DFT results

FeB-type titanium monosilicide (001) surface (Pnma, orthorhombic), 10.0 Å thick by PBE => E_surf 2.43 J m⁻²
Pb4SeS3 (Pm-3m) by PBE => volume 27.9 A^3/atom
TiSnS4 (P-3m1, trigonal), neutral S vacancy defect (next to 3 Ti), simulation box of 24 atoms by LDA (remark: doubtful: the moment doesn't fit the electron count, so bands are partly filled on this k-mesh) => total spin magnetic moment of the cell 1.153 μB, maximum local spin moment 0.332 μB
2H-VS2 (P63/mmc), sheet, 1 layer by PBE+D3(BJ) => cleavage energy 0.55 J m⁻²
disilicon dinitride oxide, (010) film, thickness ≈ 8 Å, P substituted for the outermost N by PBE+D3 => conduction band minimum below the vacuum level 4.05 eV
OsRuP4 (P21/c) by PBE => hole effective mass (harmonic mean over directions) 0.410 m0, Hill shear modulus 147.4 GPa, isotropic Young's modulus in the Voigt–Reuss–Hill (VRH) scheme 354.4 GPa, highest zone-center phonon frequency of the computed cell 514.7 cm-1, ν_VRH 0.202, polycrystalline longitudinal sound velocity 7.179 km s⁻¹
Ge2PBr, sheet by PBE => ionisation energy 5.51 eV
fcc palladium by PBE+D2 => calculated band gap E_g 0.00 eV [experiment: band gap 0 eV (a metal, no gap)]
Zr3Ga2 (100) surface (P4/mbm, tetragonal), 3.6 Å thick by PBEsol => WF 3.86 eV
SnGeSi (P3m1), neutral Si-on-Sn antisite (next to 1 Ge and 3 Si), 36-atom cell, from the pure elements by PBE => defect formation enthalpy ΔH_f -0.04 eV
B2NP (P3m1, trigonal) by r2SCAN+SOC => volume 8.8 A^3/atom
yttrium monoaluminate (11-20) surface (R-3c, rhombohedral), 10.6 Å thick by HSE06@PBE => calculated direct band gap 5.660 eV
wurtzite lithium iodide (10-10) surface, 4.0 Å thick by PBE => E_surf 0.09 J m⁻²
tetragonal lanthanum oxide chloride (100) surface, 8.1 Å thick by PBE => conduction band minimum below the vacuum level 1.21 eV
Ga2AlAsSb2 (100) surface (Imm2, orthorhombic), 8.5 Å thick by PBEsol => ionisation energy 4.70 eV
yttrium orthotantalate (010) surface (P2_1/c, monoclinic), 7.4 Å thick by PBE => conduction band minimum below the vacuum level 3.73 eV